## indium gallium zinc oxide (InGaZnO4) (#10), Zn_Ga–Zn_Ga pair, ordered cation arrangement, most stable geometry at each charge q
HSE results
remark: the supercell may bias an open shell's anisotropy; not checked against measurements
lowest principal value of the defect elastic dipole, q = +1, Fermi energy at the valence-band maximum (expansion positive): 9.6 eV
P2 (principal elastic dipole components ordered P1 ≤ P2 ≤ P3, positive = expansive), q = +1, EF = E_VBM: 11.8 eV
elastic dipole tensor, max. principal value (q = +1, EF at VBM, > 0 for expansion): 12.7 eV

## the aqueous cleavage of the Si-O bond of Si(OSiH3)2F-OSiH3 (a cluster model of SiO2) by water (helped by HF), 3 further explicit waters, etchant at 1 mol/L, associative path
ωB97M-V/C-PCM//B3LYP-D4 results
remark: this method missed its lab check; the change with temperature is unreliable
log10 of the per-bond transition state theory rate in s⁻¹ at 80 °C in 1 M etchant: -1.1

## initially bare GaAs(110), after adsorbing 1.5 Cl per nm², 1.35 nm² cell
r²SCAN+rVV10 results
remark: from a provisional projection
bond-averaged Cl-Ga ICOHP for added Cl atoms with Ga coordination number 1: -6.48 eV
⟨ICOBI⟩(Cl–Ga), added Cl, CN_Ga = 1: 0.88

## amorphous SiO2 with 4.1 OH/nm², HfCl4 adsorbed on a full inhibitor layer of butylphosphonic acid (bound by BuPO3H2 + OH* → PC4H10O3* + H2O; 3.4 per nm²), 1.45 nm² slab cell, gas phase at 10 Pa
transition-state theory on r²SCAN+rVV10 results
remark: not checked against measurements; one patch of a glass that a learned potential made; the slab has a lower form; with estimated vibrations
base-10 logarithm of the equilibrium fractional coverage of the intact adsorbate at 250 °C, without reactions: 0.0

## bare monoclinic HfO2(-111), surface Hf atom (bonded to 5 O, and to F of the adsorbate; 1.2 Å below the adsorbate-free surface's top heavy atom) beside reacted ClF3 (split into ClF (on O) and 2 × F (on Hf)), coverage 0.76 per nm²
r²SCAN ΔSCF on r²SCAN+rVV10 geometries results
remark: its lab check passed, but had no case like this; its calibration, in a metal, may not carry over; other products may be lower; less sure for a transition metal in a compound
EB(Hf 4f7/2) (adsorbate-free surface E_vac = 0, calibrated to one experimental line): 21.92 eV

## fragmentation of gas-phase Mo(CO)2(N2)⁺ to N2⁺ and neutral Mo(CO)2
ωB97M-V//ωB97X-D3(BJ) results
remark: not checked against measurements; unsure, as CCSD(T) disagrees; a ground state's spin is unsure
dissociation energy at 0 K: 10.00 eV

## Re (P63/mmc), Ru on Re's site
PBEsol on r²SCAN geometries results
remark: not checked against measurements
heat of solution of Ru from bulk ruthenium: -0.21 eV

## elemental ruthenium (Ru) (#194), (1 1 -2 14)-oriented surface, unreconstructed (0001) vicinal
RPBE on rescaled PBEsol geometries results
remark: not checked against measurements
electron work function: 4.5 eV

## HBr adsorbed on the clean Ir(111) surface, non-dissociative adsorption, θ = 0.98 nm⁻²
RPBE results
remark: the same calculation in r2SCAN+rVV10 missed its lab check; at best metastable, as a reacted form is lower in r2SCAN+rVV10
adsorption energy, defined as E(adsorbate/surface) − E(surface) − E(free adsorbate): -0.02 eV

## an isolated pair of neutral Y and Te atoms, lowest electronic state found, classical scattering by the repulsive part of the potential, by centre-of-mass energy
scalar-relativistic r²SCAN results
remark: not checked against measurements
transport cross-section σtr at E = 100 eV: 5.68 Å²
transport cross-section σtr at E = 300 eV: 3.48 Å²
transport cross-section σtr at E = 1000 eV: 1.88 Å²
transport cross-section σtr at E = 3000 eV: 1.00 Å²

## Rh(hfac)(CO)2* → Rh(CO)2* + hfac* on the Rh(211) surface, hfac: hexafluoroacetylacetonate
optB88-vdW//rev-vdW-DF2 results
remark: the same calculation in rev-vdW-DF2 missed its lab check; DFT didn't follow the whole path
barrier height from the adsorbed reactant to the transition state: 0.57 eV
transition-state level on the energy profile, with the gas-phase reactant as zero: -3.36 eV

## vapor-phase conversion of CuI and Zn(C2H5)2 into Cu(C2H5) and Zn(C2H5)I by exchange of ligands
ωB97X-D3(BJ) results
length of the new copper–carbon bond in the first reaction product: 1.92 Å
Mayer bond order of the first product's new copper–carbon bond: 1.09
Cu Hirshfeld charge (first product): 0.26 e
newly formed Zn–I bond distance in product 2: 2.42 Å
Mayer bond order (MBO) of the newly formed Zn–I bond in the second product: 1.10
Zn Hirshfeld charge (product 2): 0.45 e

## near-interface dangling-bond defect on a Si atom bonded to three O atoms, in SiO2 on (001) silicon (model 3), 3.6 Å into the amorphous SiO2 from interface 2, total charge 0, reaction: Si• + H2 → Si-H + H
HSE results
remark: one path at one site in one model; this method missed its lab check
initial-state energy, EIS, with the lone neutral dangling bond and H2 in the gas phase as the energy zero: 0.02 eV
apparent activation energy relative to the separated neutral dangling bond and gas-phase H2: 0.48 eV
FS energy referenced to the separated reactants, neutral dangling bond and gas-phase H2: 0.32 eV
reaction energy for infinitely separated reactants and products: 0.30 eV

## the gas-phase reaction SiCl2(NH3) → SiCl2 + NH3
ωB97M(2)//PBE0-D3(BJ) results
remark: not checked against measurements
ΔH_diss(298 K) of the bond: 86.1 kJ mol⁻¹

## perovskite polymorph of YAlO3, space group Pnma, zero stress, pseudocubic axes with a ≤ b ≤ c
LDA results
remark: this method missed its lab check
a-axis length: 3.652 Å
length of lattice vector b: 3.680 Å
c: 3.680 Å
volume per formula unit: 49.42 Å³

## TiN (100), bare, reaction [C4H9O3P]H* + Mo(NtBu)2(NMe2)2 → [C4H9O3P]Mo(NtBu)2(NMe2)* + HNMe2 (Mo(NtBu)2(NMe2)2 = bis(tert-butylimido)bis(dimethylamido)molybdenum) at a full inhibitor layer of butylphosphonic acid (bound by BuPO3H2 → PC4H10O3* + ½ H2; 5.6 per nm²), less one molecule per cell,, 1.78 nm² slab cell, gas phase at 10 Pa
transition-state theory on r²SCAN+rVV10 results
remark: not checked against measurements; from a constrained structure, not a true saddle; the final products' energy is unknown; with estimated vibrations
base-10 logarithm of the per-site net rate in s⁻¹ at 150 °C, assuming no competing reactions: -49.9
base-10 logarithm of the per-site net rate in s⁻¹ at 250 °C, assuming no competing reactions: -41.7
base-10 logarithm of the per-site net rate in s⁻¹ at 350 °C, assuming no competing reactions: -36.2

## Re single atom on suspended monolayer h-BN containing a four-atom vacancy cluster (B + 3 nearest neighbours)
HSE06+rVV10 on r²SCAN+rVV10 geometries results
remark: the same calculation in r2SCAN+rVV10 missed its lab check; the path didn't fully converge; a second code binds it more weakly
transition-state energy for penetration relative to the free atom: -3.68 eV

## nickel monoaluminide (NiAl) (#221), V_Al^0 center, chemical-potential range limited by precipitation of the pure elements or by vacancies forming spontaneously, without other compounds as competing phases
r²SCAN results
remark: not checked against measurements; the vacancy reconstructs
E_f (Ni-rich): 0.96 eV
E_f (Al-rich): 2.01 eV

## gaseous HC3N, name: cyanoacetylene
ωB97X-D3(BJ) results
zero-point energy EZP: 0.752 eV
harmonic wavenumber of the lowest-frequency vibration: 241 cm^-1
highest harmonic frequency: 3474 cm^-1

## monolayer NbOBr2 (NbOI2 type), at -2% strain along the halogen-bridged axis with the other axis held, relaxed from a polar start
GGA-PBEsol results
remark: not checked against measurements
calculated band gap: 0.8 eV

## one HCl molecule on free-standing graphene with a six-atom hole (one ring) whose 6 rim atoms each carry one H
HSE06-D3(BJ) on r²SCAN+rVV10 geometries results
remark: r2SCAN+rVV10 missed its lab check on the few such cases measured
E(physisorbed system) − E(clean surface) − E(free adsorbate): -0.230 eV

## amorphous oxide with a metal composition of In:Ga:Zn = 1:3:2, Zn atom (bonded to 5 O at 1.95 to 2.21 Å), pristine, quenched model 2
HSE06 on r²SCAN geometries results
remark: such values missed their lab check; a learned potential made the glass
⁶⁷Zn quadrupole coupling C_Q (eQV_zz/h): -30.7 MHz

## the reaction SiBrI2* → SiI2* + Br* on Si-terminated TaSi2(10-12)
harmonic transition-state theory on r²SCAN+rVV10//rev-vdW-DF2 results
remark: the same calculation in rev-vdW-DF2 missed its lab check on barriers
200 °C forward rate constant, log10(k/s⁻¹): 9.4
300 °C forward rate constant, log10(k/s⁻¹): 10.0
400 °C forward rate constant, log10(k/s⁻¹): 10.3
log10 of the reverse rate constant in s⁻¹ at 300 °C, per site at unit coverages: 6.4

## single Ga atom on freestanding pristine monolayer 1T-SnS2, at the first-order saddle point of the penetration path
r²SCAN+rVV10 results
out-of-plane distance from the centre plane of the sheet: 0.00 Å
Ga Bader charge: 0.98 e
shortest gallium–sulfur distance: 2.18 Å
shortest gallium–tin distance: 2.47 Å
distortion energy of the sheet: 6.41 eV

## regular Hf-O bond near the interface of HfO2 on Si(001), 1.7 Å into the amorphous HfO2 from interface 1, the upper (001) face of Si against HfO2, total charge 0, reaction: among the atoms of Hf-O + H2, a step that breaks Si-O and H-H and forms Si-H, O-Hf and O-H
r²SCAN results
remark: one path at one site in one model; an end point may not be fully relaxed; the path dips below its start; not checked against measurements
IS energy referenced to the separated reactants, neutral site and gas-phase H2: 0.29 eV

## amorphous-phase In2O3, O atom (of those within 4 Å) whose 1s level changes most at an O vacancy holding one H (charge +1)
LAK ΔSCF on r²SCAN geometries results
remark: not checked against measurements; a learned potential made the glass; some sites include a lasting rearrangement of the glass
site-to-site variation (1σ) in the O 1s core-level shift across 12 sites: 0.31 eV

## 3C-carborundum, Cl_C center, 3C polytype, charge +2, spin 1/2, about Td symmetry, nucleus: C with 4 Si at 1.88 to 1.89 Å, 5.25 Å from the atom with the most spin, mean of 4 alike
PBEsol on HSE06 geometries results
remark: the cell is far too small for this state
carbon-13 contact hyperfine coupling: 12.2 MHz
¹³C anisotropic hyperfine parameter b (A∥ = a + 2b): 0.02 MHz
spin-up minus spin-down electron count in the atom's Voronoi cell: 0.002 electrons

## unsupported (100) nanosheet comprising 4 cationic layers of orthorhombic Pca21-ZrO2, uncapped clean surfaces, c-axis polar
r²SCAN+rVV10 results
remark: not checked against measurements; it may have no barrier to the lower form; only metastable
cation sublattice layer spacing L1–L2 (L1 at the face with the higher vacuum level E_vac): 2.559 Å
cation sublattice layer spacing L2–L3 (L1 at the face with the higher vacuum level E_vac): 2.665 Å
cation sublattice layer spacing L3–L4 (L1 at the face with the higher vacuum level E_vac): 2.671 Å

## amorphous oxide with a metal composition of In:Ga:Zn = 10:1:1, In atom (bonded to 6 O at 2.09 to 2.26 Å), pristine, quenched model 2
LAK on r²SCAN geometries results
remark: such values missed their lab check, which had only other elements; a learned potential made the glass
indium-115 quadrupolar coupling C_Q: 192 MHz

## O on As's site with added H near the interface of Al2O3 on As-terminated In0.5Ga0.5As(001), 4.4 Å into the In0.5Ga0.5As from interface 1, the upper As-terminated (001) face of In0.5Ga0.5As against Al2O3
TASK results
remark: one site in one model; a metastable level in HSE06; the same calculation in HSE06 missed its lab check
+1/0 CTL relative to the In0.5Ga0.5As VBM: 0.25 eV

## wurtzite-phase Al0.75Sc0.25N in which phosphorus occupies 2.08% of the anion positions, fully relaxed, single Al36Sc12PN47 SQS
GGA-PBEsol results
stiffened longitudinal acoustic velocity along c: 9.01 km s⁻¹

## hydrolysis of Si(OH)2F–OSi(OH)3 (a cluster mimicking SiO2) at the Si–O bond promoted by H3PO4(aq), 3 additional explicit water molecules, 1 M etchant, associative mechanism
ωB97M-V/C-PCM//B3LYP-D4 results
remark: this method missed its lab check
free energy of activation ΔG_act (25 °C, max. rise from reactants or any prior minimum): 53.8 kJ mol⁻¹
log10 of the per-bond transition state theory rate in s⁻¹ at 25 °C in 1 M etchant: 3.4